[PET-MAD-S 1.6 (machine-learned potential)] ReSSe (F-43m): bulk modulus = 96 GPa
[LAK] YScAu2Cd2 (P4/mmm), 1 + 1 superlattice: density of states within about 0.4 eV of the Fermi level = 0.401 states/eV per atom
[PBEsol] VPdAu (No. 59), superlattice, 2/2 stacking: density = 13.38 g/cm³, mean distance to the nearest neighbour = 2.672 Å, lattice constant a = 2.775 Å, lattice constant b = 8.257 Å, lattice constant c = 7.676 Å, mean distance from Pd to its 12 nearest neighbours = 2.725 Å
[SevenNet-l3i5 (machine-learned potential)] CuAgAlFeS4 (No. 82), superlattice, 1/1 stacking (remark: not the ground state): elastic constant C44 = 23.19 GPa, highest zone-centre vibration of the computed cell = 379.0 cm⁻¹, Poisson's ratio (Hill average) = 0.368, longitudinal speed of sound in a polycrystal = 4.747 km/s, transverse speed of sound in a polycrystal = 2.166 km/s, elastic Debye temperature = 267.2 K
[mBJ] Sn3Pb3Se2Te4 (No. 6) (remark: doubtful): hole mass (harmonic mean over directions) = 0.094 m_e
[PET-OMat-S (machine-learned potential)] NbWFe2Co8 (No. 115), superlattice, 2/2 stacking: volume = 11.9 Å³/atom
[SOGGA] ordered GeAs0.5P0.5 (No. 38), superlattice, 1/1 stacking: volume = 18.3 Å³/atom
[PET-OMat-S (machine-learned potential)] Sc4Mn2Fe2Si3Ge (No. 6), superlattice, 4/4 stacking: volume = 15.6 Å³/atom
[BEEF-vdW] ZnCdTi2O6 (No. 146), superlattice, 1/1 stacking: volume = 11.4 Å³/atom
[PBEsol] Ti2ZnN MAX phase: formation energy = -1.16 eV/atom
[r2SCAN] NbVRu3Ge2 (No. 160), superlattice, 2/2 stacking (remark: doubtful: the gap is so narrow that the bands may be crossed or inverted): calculated band gap = 0.10 eV
[LDA] Ca2Sn2AsP (No. 99): bulk modulus = 52 GPa
[r2SCAN] YSi3 (No. 63): formation energy = -0.35 eV/atom
[r2SCAN] antiperovskite Sr3SnO (Pm-3m): volume = 27.4 Å³/atom
[HSE06+D3] InSH (No. 6): calculated band gap = 2.62 eV
[PET-OMat-S (machine-learned potential)] Fe3CoPd2 (No. 10): shear modulus (Hill average) = 65.42 GPa, Young's modulus (Hill average) = 172.8 GPa, Poisson's ratio (Hill average) = 0.321, longitudinal speed of sound in a polycrystal = 5.164 km/s, transverse speed of sound in a polycrystal = 2.654 km/s, elastic Debye temperature = 375.5 K